Calculated properties

Formula  Case  Functional  Remark  Net Pt growth per cycle (400 °C) [atoms/nm²]  Net Si growth per cycle (400 °C) [atoms/nm²]
thermal ALD of PtSi on Si-terminated PtSi(011) (axes b < a < c) from Pt(CH3)3Cp, then SiH4, then H2  doses: 10 Pa for 2 s then 100 Pa for 10 s then 100 Pa for 10 s, with 5 s purges  a mean-field microkinetic model on r2SCAN+rVV10//rev-vdW-DF2 (worse than guessing on published processes)  this model missed its lab check; the model has no sink for the precursor's carbon, so any that stays limits growth; saturation is unsure, as dense layers rebuild the surface; self-limited growth, with solid SiC favoured  0.17  0.17